Computed values

- Ca3GeO5 (I4/mcm): SevenNet-0 (machine-learned potential) polycrystalline shear modulus in the Voigt-Reuss-Hill approximation 44.66 GPa, VRH Young's modulus 114.9 GPa, elastic stiffness c11 143.1 GPa, elastic stiffness c12 49.00 GPa, elastic stiffness c13 68.44 GPa, elastic stiffness c33 153.6 GPa
- TiCr6Ge6 (P6/mmm, hexagonal): DFT (PBEsol) atomic volume 13 A^3/atom
- Hf2ZrTi3Ge2Si (Amm2, orthorhombic): DFT (PBEsol) density of states within about 0.2 eV of the Fermi energy 0.531 states/eV per atom
- TaW2Ga (Ama2): r2SCAN meta-GGA density of states within about 0.2 eV of the Fermi energy 0.370 states/eV per atom
- BiFe2AlO6 (P4/mmm): r2SCAN meta-GGA heat of formation -1.2 eV per atom
- C8H12N4 (P-1, triclinic): r²SCAN+D3(BJ) theoretical E_g 3.4 eV
- Ba2PtNiS6 (Fm-3m, cubic), under 1 GPa pressure: DFT (PBEsol) density of states within about 0.2 eV of the Fermi energy 1.081 states/eV per atom
- CoAl2 (Fm-3m, cubic): DFT-LDA atomic volume 14 A^3/atom
- Pt2Ni3In4 (P3m1, trigonal): MACE-MPA-0 (machine-learned potential) lowest q = 0 optical phonon frequency ν_opt (minus sign if imaginary) 50.18 cm^-1
- SrAl2O4 (P2_1/m, monoclinic): SevenNet-l3i5+D3(BJ) (machine-learned potential) bulk modulus B 146 GPa
- Sn2SiGe2 (R3m, rhombohedral), -1.2% (0001) biaxial strain: GFN1-xTB (tight binding) elastic strain energy 2.079 meV/atom, mean biaxial stress (tension positive) -1.052 GPa
- Hf2IrRhCo2Ga2 (P-4m2, tetragonal): BEEF-vdW optical reflectance for 589 nm light 49.02 %, index of refraction at 589 nm 3.865, optical constant k at λ = 589 nm 2.580, index of refraction at 193 nm 1.648, optical constant k at λ = 193 nm 2.267